Within G0W0 from r2SCAN (with r2SCAN's spin-orbit coupling added), Zn2SnSiP4 [I-4] is found to have a theoretical least direct gap by G0W0 with spin-orbit coupling of 2.25 eV and a theoretical excess of the least direct gap over the band gap by G0W0 with spin-orbit coupling of 0.21 eV.
Within G0W0 from r2SCAN (with r2SCAN's spin-orbit coupling added), Mg$_2$GaSbN$_4$ [Pc, No. 7] is found to have a theoretical least direct gap by G0W0 with spin-orbit coupling of 3.26 eV and a theoretical excess of the least direct gap over the band gap by G0W0 with spin-orbit coupling of 0.00 eV.
Within G0W0 from r2SCAN (with r2SCAN's spin-orbit coupling added), the thallium lanthanum telluride TlLaTe$_2$ [R$\bar{3}$m, No. 166] is found to have a theoretical least direct gap by G0W0 with spin-orbit coupling of 2.14 eV and a theoretical excess of the least direct gap over the band gap by G0W0 with spin-orbit coupling of 0.71 eV.
the sodium bismuth oxide NaBiO$_3$ [Pnma, No. 62] was studied in G0W0 from r2SCAN (with r2SCAN's spin-orbit coupling added), where its theoretical least direct gap by G0W0 with spin-orbit coupling equals 1.57 eV and its theoretical excess of the least direct gap over the band gap by G0W0 with spin-orbit coupling equals 0.00 eV.
α-Zn$_2$V$_2$O$_7$ [C2/c, No. 15] was studied in G0W0 from r2SCAN (with r2SCAN's spin-orbit coupling added), where its theoretical least direct gap by G0W0 with spin-orbit coupling equals 4.95 eV and its theoretical excess of the least direct gap over the band gap by G0W0 with spin-orbit coupling equals 0.10 eV.
Within G0W0 from r2SCAN (with r2SCAN's spin-orbit coupling added), Li2ZnSe2 [P3m1] is found to have a theoretical least direct gap by G0W0 with spin-orbit coupling of 3.00 eV and a theoretical excess of the least direct gap over the band gap by G0W0 with spin-orbit coupling of 0.00 eV.
Within G0W0 from r2SCAN (with r2SCAN's spin-orbit coupling added), orthorhombic CaBi$_2$Ta$_2$O$_9$ is found to have a theoretical least direct gap by G0W0 with spin-orbit coupling of 4.63 eV and a theoretical excess of the least direct gap over the band gap by G0W0 with spin-orbit coupling of 0.03 eV.
Within G0W0 from r2SCAN (with r2SCAN's spin-orbit coupling added), Al$_2$AsP [I$\bar{4}$2d, No. 122] is found to have a theoretical least direct gap by G0W0 with spin-orbit coupling of 2.46 eV and a theoretical excess of the least direct gap over the band gap by G0W0 with spin-orbit coupling of 0.00 eV.
MgCdSeS [Pca21] was studied in G0W0 from r2SCAN (with r2SCAN's spin-orbit coupling added), where its theoretical least direct gap by G0W0 with spin-orbit coupling equals 3.22 eV and its theoretical excess of the least direct gap over the band gap by G0W0 with spin-orbit coupling equals 0.01 eV.
the barium platinum oxide Ba$_4$PtO$_6$ [R$\bar{3}$c, No. 167] was studied in G0W0 from r2SCAN (with r2SCAN's spin-orbit coupling added), where its theoretical least direct gap by G0W0 with spin-orbit coupling equals 3.84 eV and its theoretical excess of the least direct gap over the band gap by G0W0 with spin-orbit coupling equals 0.11 eV.
Within G0W0 from r2SCAN (with r2SCAN's spin-orbit coupling added), Cs$_7$O$_2$I$_3$ [Cmmm, No. 65] is found to have a theoretical least direct gap by G0W0 with spin-orbit coupling of 2.56 eV and a theoretical excess of the least direct gap over the band gap by G0W0 with spin-orbit coupling of 0.00 eV.
Ag2HgSnTe3S [Cm] was studied in G0W0 from r2SCAN (with r2SCAN's spin-orbit coupling added), where its theoretical least direct gap by G0W0 with spin-orbit coupling equals 0.31 eV and its theoretical excess of the least direct gap over the band gap by G0W0 with spin-orbit coupling equals 0.03 eV.
S [R-3] was studied in G0W0 from r2SCAN, where its theoretical least direct gap by G0W0 with spin-orbit coupling equals 3.61 eV and its theoretical excess of the least direct gap over the band gap by G0W0 with spin-orbit coupling equals 0.12 eV.
Within G0W0 from r2SCAN (with r2SCAN's spin-orbit coupling added), Ag$_2$InBSe$_4$ [I$\bar{4}$, No. 82] is found to have a theoretical least direct gap by G0W0 with spin-orbit coupling of 1.61 eV and a theoretical excess of the least direct gap over the band gap by G0W0 with spin-orbit coupling of 0.06 eV.
Within G0W0 from r2SCAN (with r2SCAN's spin-orbit coupling added), the zinc hafnium nitride ZnHfN$_2$ [P3m1, No. 156] is found to have a theoretical least direct gap by G0W0 with spin-orbit coupling of 3.66 eV and a theoretical excess of the least direct gap over the band gap by G0W0 with spin-orbit coupling of 0.34 eV.
Within G0W0 from r2SCAN (with r2SCAN's spin-orbit coupling added), the lanthanum lutetium sulfide LaLu$_3$S$_6$ [P2$_1$/m, No. 11] is found to have a theoretical least direct gap by G0W0 with spin-orbit coupling of 2.23 eV and a theoretical excess of the least direct gap over the band gap by G0W0 with spin-orbit coupling of 0.00 eV.